Computed values

CdNaSb in Pnma, (100) in-plane biaxial strain of +2.4% by r2SCAN meta-GGA => lattice constant a 7.871 Å, b 4.858 Å, cell length c 8.728 Å, ρ 5.118 g/cm3, average nearest-neighbor distance 3.040 Å, shortest Cd nearest-neighbour distance 2.941 Å